Ni7Sb [P-6m2]; GGA-PBEsol; DOS within ~0.2 eV of EF: 1.584 states/eV per atom; spin polarisation near the Fermi level: -51.09 %; largest on-site spin moment: 0.533 μB; magnetocrystalline anisotropy energy (positive for an easy axis): 0.001 meV atom⁻¹; magnetocrystalline anisotropy energy density (positive for an easy axis): 0.012 MJ/m³; mL (most magnetic element): 0.024 μB
orthorhombic Cd3MgSe3Te [Pmm2, No. 25], -0.5% (001) biaxial strain; r²SCAN; energy relative to the unstrained structure: 0.568 meV atom⁻¹; ⟨σ∥⟩ (tension positive): -0.599 GPa
hexagonal Ti2S [P63/mmc, No. 194], cell parameters taken from Ti2Se; r²SCAN; second-order elastic constant C33: 222.3 GPa; second-order elastic constant C44: 74.47 GPa; Hill-averaged Poisson ratio: 0.218; longitudinal acoustic velocity (polycrystalline average): 6.580 km/s; aggregate shear-wave velocity VS: 3.951 km/s; ΘD (elastic): 500.8 K
tetragonal ZrHfGe2O8 [P-42m, No. 111]; LDA (VWN); calculated smallest direct gap: 1.240 eV
SnPdTe3Se [P3m1]; r2SCAN+rVV10; DOS within ~0.2 eV of EF: 0.385 states/eV per atom
Ba2ZrS2Te2 [I4/mmm]; SevenNet-0 (machine-learned potential); bulk modulus B0: 38 GPa
monoclinic SnSSe [C2/m, No. 12]; rev-vdW-DF2; calculated smallest direct gap: 0.940 eV
trigonal MoW2SiC4 [P3m1, No. 156], P3m1 ordering, 30% unlike pairs; PET-MAD-S 1.6 (machine-learned potential); second-order elastic constant C44: 13.37 GPa; maximum phonon frequency at Γ (simulation cell): 775.5 cm⁻¹; relative energy taking the P3m1 atomic ordering with 20% unlike-species pairs as zero: 2.958 meV atom⁻¹; Hill-averaged Poisson ratio: 0.413
BaNiGe2 [Cmcm], on the lattice of CaNiGe2; BLYP; DOS within ~0.2 eV of EF: 0.595 states/eV per atom
rhombohedral Sr2SiGeH12 [R-3m, No. 166]; GGA-PBEsol; electron effective mass: 0.29 m_0
tetragonal PtVNb2 [P42/mmc, No. 131], antiferromagnetic order between adjacent (100) planes; HSE (remark: doubtful); mean atomic volume: 16.2 Å3/atom
CoAgAl [P3m1]; PET-OMat-S (machine-learned potential); mean atomic volume: 14.8 Å3/atom
tetragonal Sn5AuMn4 [P4/mmm, No. 123]; GGA-PBEsol; enthalpy of formation: 0.24 eV per atom
tetragonal BiAu2Pt2Ba2AsP2 [P4mm, No. 99]; r²SCAN (remark: doubtful); DOS within ~0.2 eV of EF: 0.315 states/eV per atom
rhombohedral Co3BiNa4O8 [R-3m, No. 166]; r²SCAN; largest on-site spin moment: 2.830 μB
trigonal TaHfTiSe6 [P3m1, No. 156]; BEEF-vdW; enthalpy of formation: -1.04 eV per atom